First-principles data

amorphous InGaZnO4 with 6.9 OH groups/nm², surface Ga atom (bonded to 4 O, and to O of the adsorbate; 2.6 Å below the adsorbate-free surface's top heavy atom) beside intact adsorbed H2O, coverage 0.86 per nm² by r2SCAN ΔSCF on r2SCAN+rVV10 geometries (remark: its lab check passed, but had no case like this; one small patch, and a learned potential made the glass; the surface is metastable, as it has a lower form; its calibration, in a metal, may not carry over) → Ga 2p3/2 binding energy (referenced to the vacuum level of the adsorbate-free surface, calibrated to one measured line) 1122.23 eV